Simulation summary

With r2SCAN, from the Fermi surface, we obtain for Ge1 Rh1 V1 (space group Pnma) a direction-averaged plasma frequency of 2.07 eV.

With r2SCAN, from the Fermi surface, we obtain for Ti6BP2 (space group P-62m) a direction-averaged plasma frequency of 2.26 eV.

Calculations on Cs1 S8 W4 (space group P-6m2) with r2SCAN+rVV10, from the Fermi surface yield a direction-averaged plasma frequency of 1.81 eV.

Calculations on Sn1 Sr1 (space group Cmcm) with r2SCAN, from the Fermi surface yield a direction-averaged plasma frequency of 2.53 eV.

With r2SCAN, from the Fermi surface, we obtain for Li1 Pt2 Sb1 (space group Fm-3m) a direction-averaged plasma frequency of 6.47 eV.

Calculations on Be1 Pd3 (space group Pnma) with r2SCAN, from the Fermi surface yield a direction-averaged plasma frequency of 3.87 eV.

With r2SCAN+rVV10, from the Fermi surface, we obtain for Fe3 Ge1 Rh2 (space group P-3m1) a direction-averaged plasma frequency of 4.45 eV.

With r2SCAN+rVV10, from the Fermi surface, we obtain for Pr5 Pt7 Sr2 (space group Cmcm) a direction-averaged plasma frequency of 3.79 eV.

With r2SCAN+rVV10, from the Fermi surface, we obtain for Cl2 P1 Zr2 (space group P-3m1) a direction-averaged plasma frequency of 4.39 eV.

Calculations on Lu2 Pb1 Rh2 (space group Cmmm) with PBEsol, from the Fermi surface yield a direction-averaged plasma frequency of 4.84 eV.

With r2SCAN, from the Fermi surface, we obtain for Lu1 Ru1 Sc2 (space group I-42m) a direction-averaged plasma frequency of 1.63 eV.

With r2SCAN, from the Fermi surface, we obtain for Al1 Lu2 Ni2 (space group Immm) a direction-averaged plasma frequency of 4.29 eV.

With r2SCAN, from the Fermi surface, we obtain for C1 Cl4 Zr3 (space group P3m1) a direction-averaged plasma frequency of 2.23 eV.

With r2SCAN+rVV10, from the Fermi surface, we obtain for Au2 Ca5 Cd1 (space group I4/mcm) a direction-averaged plasma frequency of 3.15 eV.

Calculations on NaWO3 (space group Pm-3m) with r2SCAN, from the Fermi surface yield a direction-averaged plasma frequency of 5.42 eV.

With r2SCAN, from the Fermi surface, we obtain for Be1 Ca1 Cu4 (space group P-6m2) a direction-averaged plasma frequency of 6.03 eV.

Calculations on UWB2 (space group Pnma) with r2SCAN, from the Fermi surface yield a direction-averaged plasma frequency of 1.63 eV.

With r2SCAN, from the Fermi surface, we obtain for Li8 Pb5 (space group I4/mmm) a direction-averaged plasma frequency of 6.50 eV.

Calculations on B2 Lu1 Ru1 (space group Pnma) with r2SCAN, from the Fermi surface yield a direction-averaged plasma frequency of 2.09 eV.

Calculations on B2 Ru1 Tc4 (space group C2/c) with r2SCAN, from the Fermi surface yield a direction-averaged plasma frequency of 3.06 eV.

With r2SCAN+rVV10, from the Fermi surface, we obtain for HfAl7 (space group P4/mmm) a direction-averaged plasma frequency of 5.70 eV.

Calculations on Lu2IrH2 (space group I4/mmm) with r2SCAN+rVV10, from the Fermi surface yield a direction-averaged plasma frequency of 3.97 eV.

With r2SCAN+rVV10, from the Fermi surface, we obtain for HfTe3 (space group P21/m) a direction-averaged plasma frequency of 3.61 eV.

Calculations on Bi1 Pd1 Sr1 (space group Pnma) with r2SCAN+rVV10, from the Fermi surface yield a direction-averaged plasma frequency of 3.22 eV.

With r2SCAN+rVV10, from the Fermi surface, we obtain for Sr5Ag6Te2 (space group R-3m) a direction-averaged plasma frequency of 3.67 eV.

Calculations on Ga1 Ni3 Te2 (space group P6_3/mmc) with a sum over the Fermi surface (r2SCAN on LDA's structure, without spin-orbit coupling) yield a direction-averaged plasma frequency of 4.18 eV, a smallest unscreened plasma frequency for any polarisation direction of 2.00 eV, a largest plasma energy ħω_p along any direction of 4.92 eV, a square root of the Fermi-surface average of v_F² of 4.43 10⁵ m/s, a bulk resistivity times mean free path, ρ0λ of 13.9 10⁻¹⁶ Ω m² and a resistivity–mean free path product along the most favorable axis of 10.2 10⁻¹⁶ Ω m².

Calculations on P1 V1 Zr1 (space group Pnma) with r2SCAN, from the Fermi surface yield a direction-averaged plasma frequency of 2.71 eV.

With r2SCAN+rVV10, from the Fermi surface, we obtain for Ir2 Li5 Pd1 Pt2 (space group Amm2) a direction-averaged plasma frequency of 5.07 eV.

With r2SCAN, from the Fermi surface, we obtain for L12 Pd3Sn a direction-averaged plasma frequency of 2.21 eV.

Calculations on As2 Cs1 Cu4 (space group R-3m) with r2SCAN, from the Fermi surface yield a direction-averaged plasma frequency of 3.81 eV.

With r2SCAN+rVV10, from the Fermi surface, we obtain for CoPtCu2Au7O2 (space group R3m) a direction-averaged plasma frequency of 5.90 eV.

Calculations on Ga1 Nb2 V3 (space group R-3m) with r2SCAN, from the Fermi surface yield a direction-averaged plasma frequency of 3.04 eV.